At the r2SCAN ΔSCF level, a Zn atom (with a share of the trapped electrons; neighbours O at 1.92, 1.96 and 2.01 Å; nearest metal In at 2.63 Å; 2.15 Å from the defect) at an O vacancy holding one H (charge -1; as H on metal; the missing O was bonded to 2 In and 1 Zn; nearest metals In at 1.9 Å, Zn at 2.2 Å, In at 2.2 Å, Ga at 3.3 Å and Ga at 3.6 Å) in amorphous InGaZnO₄ (remark: not checked against measurements; a learned potential made the glass; it may ionize in a larger cell; metals trap two of the electrons, and in HSE06 such forms are almost never as stable as charge +1; includes a lasting rearrangement of the glass; without the cell's charged background, about 0.2 eV higher per unit of positive charge) shows a core-electron binding energy shift ΔCEBE of Zn 2p from the Zn mean in the defect-free film of -0.49 eV.